Simulation summary

Crystal; Symmetry; Case; Method; Remark; Result
Sr2BN2F; Pnma; N vacancy, site 4c at 0.32 0.25 0.73; DD-RSH-CAM; further charges may be stable; "ε(+/0) − Ev 4.07 eV; donor ionization energy (+/0) 0.94 eV; acceptor ionization energy (0/-) 4.43 eV; Ec − ε(0/-) 0.57 eV"
alpha-HgI2 (114); P42/nmc; terminated by a half-occupied layer of I, with a half-occupied layer of Hg, a half-occupied layer of I and I beneath; r2SCAN+rVV10; -; I surface-atom displacement along the outward normal, referenced to the slab center -0.34 angstrom
SrSn(PO4)2; C2/c; Va_O defect, site 8f at 0.05 0.28 0.1; DD-RSH-CAM; further charges may be stable; "ε(2+/0) − Ev 4.89 eV; Ec − ε(2+/0) 3.50 eV"
InGaZnO4; P2/m; Al_Ga-Al_Ga complex, an ordered alloy; HSE; -; binding energy (positive = bound) for Al_Ga^{0} + Al_Ga^{0} ⇌ (Al_Ga-Al_Ga)^{0} -0.01 eV
beta-SnS; Cmcm; F on S's site; r2SCAN+rVV10 with HSE06 band edges; By its imaginary polar vibration the perfect crystal would distort at 0 K, and these numbers are for the undistorted form; "ε(+/0) − Ev 0.56 eV; donor ionization energy (+/0) 0.00 eV"
C15 HfCo2; Fd-3m; (111) surface, ending in Hf over Co; r²SCAN; -; workfunction 3.91 eV
WSe0.233Te1.767; P63/mmc; random substitutional alloy; r2SCAN+rVV10; -; "enthalpy of mixing 7.6 meV per atom; regular solution parameter Ω 0.111 eV per shared site; calculated density 9.40 g/cc; deviation from Vegard's law, (V − V_Vegard)/V_Vegard 0.5 %"
hexagonal La2O3; P-3m1; N_O defect; PBE0; "N_O(+4) may not be converged; N_O(+3) may not be converged"; metastable ε(4+/3+) − Ev 2.10 eV
AgAu9In2; P4/mmm; -; r²SCAN; -; "distance between the nearest silver and gold atoms 2.92 angstrom; Au–Au nearest-neighbor distance 2.92 angstrom; distance between the nearest gold and indium atoms 2.93 angstrom"
YNiAl (0001); P-62m; Ni2Al3-terminated, with Y3Ni beneath; r²SCAN; -; workfunction 4.31 eV
Zn2Si2As3P; C2; Co_Zn defect, in the growth that favours it most; r2SCAN with HSE06 band edges; -; "defect formation energy of the +3 charge state for EF at the valence band edge 1.88 eV; defect formation energy of the +2 charge state for EF at the valence band edge 1.70 eV; defect formation energy of the +1 charge state for EF at the valence band edge 1.14 eV; defect formation energy of the 0 charge state for EF at the valence band edge 1.02 eV; defect formation energy of the -1 charge state for EF at the valence band edge 2.19 eV; defect formation energy of the -2 charge state for EF at the valence band edge 4.41 eV"
PbB4O7; Pmn21; H_i defect; DD-RSH-CAM; -; "ε(+/-) − Ev 5.00 eV; Ec − ε(+/-) 1.87 eV"
Ti3Sn2O10 (110); Cmm2; terminated by 5 O, with Ti4Sn beneath and, on the other side, terminated by 5 O, with Ti2Sn3 beneath; r²SCAN; -; "surface energy γ̄ (mean of top and bottom surfaces) 1.10 J m⁻²; half the trace of the mean surface stress tensor (tensile positive) 0.6 N/m"
orthorhombic BaZn2As2 (001); -; Ba-terminated, with As beneath, from the bulk band edges; r²SCAN; -; IP 3.02 eV
V6CS2; C2/m; Va_C^{0} defect, C-rich; r²SCAN; -; E_f 2.00 eV
Ca6InO8 (110); Fm-3m; terminated by 2 O, with 4 Ca beneath; r²SCAN; -; workfunction 3.92 eV
CaAu2O4; I41/a; Li_Ca defect; r2SCAN with HSE06 band edges; further charges may be stable; "acceptor ionization energy (0/-) 0.66 eV; Ec − ε(0/-) 2.69 eV"
walstromite (BaCa2Si3O9); -; P_Si defect, site 2i at 0.23 0.74 0.48, in the growth that favours it most; r2SCAN with HSE06 band edges; -; defect formation enthalpy with the Fermi energy at midgap 0.27 eV
Cr0.5Ta0.5; Im-3m; random substitutional alloy; r²SCAN; -; "average NN distance d(Ta–Ta) 2.78 angstrom; avg. NN spacing (Ta–Cr) 2.71 angstrom; average NN distance d(Cr–Cr) 2.68 angstrom"
NpSi (021); Cmcm; Np-terminated, with Si beneath; r²SCAN; -; Np surface-atom displacement along the outward normal, referenced to the slab center -0.06 angstrom
CsScCl3; P63/mmc; -; r2SCAN+rVV10; -; computed band gap 0.00 eV
PtS; P42/m; interstitial S; r2SCAN with HSE06 band edges; -; "zero-phonon transition energy for hole capture by the q = 0 defect 0.85 eV; Franck-Condon shift dFC for capture of a hole by a center of charge 0 0.08 eV; peak emission energy Eem for hole capture at charge 0 (if radiative) 0.77 eV; PL band width W(300 K) for hole capture by the 0 state 0.15 eV"
YAlTe3; Ama2; -; r2SCAN+rVV10; -; "energy per unit area required to peel a layer from the bulk 9.7 meV Å⁻²; layer exfoliation energy (ΔE_exf) 29 meV per atom; exfoliation energy relative to a lower-energy bulk stacking 14.4 meV Å⁻²; ionisation energy of the monolayer 5.70 eV"
Sn4Se3S; Pm; (102) surface, ending in S over Se, from the bulk band edges; r2SCAN+rVV10; -; IP 5.15 eV
Ta3N5; Cmcm; La_Ta defect, site 8f at 0 0.13 0.56; r2SCAN with HSE06 band edges; -; "ε(4+/0) − Ev 0.69 eV; Ec − ε(4+/0) 1.55 eV; ε(0/2-) − Ev 1.33 eV; Ec − ε(0/2-) 0.90 eV"
SrAgVO4 (001); P21/m; O-terminated, with Ag and V beneath; r²SCAN; -; O surface-atom displacement along the outward normal, referenced to the slab center 0.02 angstrom
Ti6In2O; C2/m; (100) surface, ending in TiIn over 2 Ti; r²SCAN; -; specific surface energy 1.68 J m⁻²
InGa7Sb8; F-43m; (110) surface, ending in Ga4Sb4 over InGa3Sb4, from the bulk band edges; r2SCAN+rVV10; -; electron affinity (EA) 4.39 eV
alpha-quartz GeO2; P3121; Al_Ge-Va_O complex; PBE0; -; "binding energy (positive = bound) for Al_Ge^{-} + Va_O^{2+} ⇌ (Al_Ge-Va_O)^{+} 1.65 eV; binding energy (positive = bound) for Al_Ge^{-} + Va_O^{0} ⇌ (Al_Ge-Va_O)^{-} -0.37 eV"
Rb3Sb2Br9; P21/c; Va_Sb defect, site 4e at 0.32 0.51 0.15, in equilibrium with the phases into which the crystal would decompose; r2SCAN+rVV10 with HSE06 band edges; further charges may be stable; "defect formation energy of the -1 charge state for EF at the valence band edge 3.54 eV; defect formation energy of the -2 charge state for EF at the valence band edge 4.25 eV; defect formation energy of the -3 charge state for EF at the valence band edge 5.98 eV"
kyanite (Al2SiO5); P-1; (100) surface, ending in O (out of AlO) over Al (out of AlO) and O, from the bulk band edges; r²SCAN; -; IP 8.43 eV
Bi3InO6; R-3; -; r²SCAN; -; E_f -1.37 eV/atom